Computed values

## Fe4CoPd2Ni [P4/mmm], neutral Fe vacancy, 32-atom cell, from the pure elements
DFT-r2SCAN results
defect formation enthalpy ΔHf: 1.45 eV

## AuAl [Pnma], (010) surface, 7.0 Å film
DFT-r2SCAN results
work function Φ: 4.28 eV

## Zr5MnSb2 [I4/mcm]
SevenNet-0 (machine-learned potential) results
Hill shear modulus: 30.30 GPa
Young's modulus (Voigt–Reuss–Hill average): 82.55 GPa
stiffness matrix element C11: 154.1 GPa
stiffness matrix element C12: 90.67 GPa
stiffness matrix element C13: 70.43 GPa
stiffness matrix element C33: 134.3 GPa

## Ti3Au5 [No. 123]
GAM results
remark: doubtful: it includes the strain energy of another functional's geometry
formation energy from the elements: -0.11 eV/atom

## MgCd4Se5 [No. 8]
vdW-DF3-opt2 results
remark: doubtful: it includes the strain energy of another functional's geometry
formation energy from the elements: -0.70 eV/atom

## Hg3ZnS2Se2 [Pmm2], neutral Zn vacancy, 32-atom cell
DFT-HSE06 results
theoretical maximum bandgap in the neighbourhood of the Fermi energy: 0.725 eV
theoretical energy gap between occupied and unoccupied states: 0.000 eV

## Y2PdAuAl4 [No. 6]
DFT-r2SCAN results
volume per atom: 19.1 Å3/atom

## L12 Ni3Ge, point defect Pb_Ge, 1 in 8
LAK results
density of electronic states g(E) within roughly 0.4 eV on either side of the Fermi level: 0.677 states/eV per atom

## RhPt5, thin film exposing the (100) face, about 10 Å thick
DFT-r2SCAN results
density of electronic states g(E) within roughly 0.2 eV on either side of the Fermi level: 1.705 states/eV per atom

## Mg4ZrTi3O12 [No. 2]
DFT-PBEsol results
remark: doubtful: the cell and its end members may not have kept one structure
mixing enthalpy with respect to Pnma MgTiO3 and Pnma MgZrO3: 9.998 meV/atom

## PdNi2 [P-3m1]
PET-OMat-S (machine-learned potential) results
formation energy from the elements: 0.07 eV/atom

## KAgC2 [P4/mmm], (110) surface, 12.0 Å film
DFT-HSE06 results
theoretical smallest valence-to-conduction band gap at the same k-point: 3.551 eV

## Ca4Ag3Ge [No. 166], point defect Va_Ag (q = 0) (next to 6 Ag and 8 Ca), 32-atom cell, from the pure elements
DFT-r2SCAN results
defect formation enthalpy ΔHf: 0.71 eV

## (111)-oriented Hf6Al2N surface [No. 225], 15.0 Å film
r²SCAN+SOC results
work function Φ: 4.26 eV

## Mg3Ni2In2 [No. 166], point defect Ni_Mg (q = 0) (14-fold site), 28-atom cell, from the pure elements
DFT-PBEsol results
defect formation enthalpy ΔHf: 0.30 eV

## Ti3MoC4 [I4/mmm], (100) surface, 6.4 Å film
PET-OMat-S (machine-learned potential) results
surface energy per unit area: 1.43 J/m^2

## Hf3Fe2In [No. 123], point defect Hf_Fe (q = 0), 24-atom cell
DFT (LDA) results
density of electronic states g(E) within roughly 0.4 eV on either side of the Fermi level: 0.801 states/eV per atom

## (111)-oriented In3Sn surface [No. 221], 5.4 Å film
HISS results
theoretical band gap: 0.00 eV
observed: bulk In3Sn (I4/mmm): band gap = 0 eV (a metal, no gap)

## Sr2PtZn3Ga4 [C222], Au substituting for Zn (5-fold site), 1 in 9
vdW-DF-cx results
remark: doubtful: it includes the strain energy of another functional's geometry
substitutional energy: -0.52 eV

## barium disilicide, thin film exposing the (010) face, about 8 Å thick
DFT-PBEsol results
density of electronic states g(E) within roughly 0.2 eV on either side of the Fermi level: 0.435 states/eV per atom

## ScVB4, thin film exposing the (11-20) face, about 8 Å thick, with Y for the outermost Sc
DFT-PBEsol results
work function Φ: 3.87 eV

## Pt2Pd9Cu [No. 123]
PET-MAD-S 1.6 (machine-learned potential) results
compression modulus: 182 GPa

## BaMn2C2 [No. 139]
DFT-PBEsol results
remark: without LO-TO splitting
highest-frequency Γ mode without LO–TO splitting: 624 cm^-1

## LuPtAl [No. 62], point defect Zr_Lu, 1 in 8
DFT-r2SCAN results
density of electronic states g(E) within roughly 0.4 eV on either side of the Fermi level: 0.473 states/eV per atom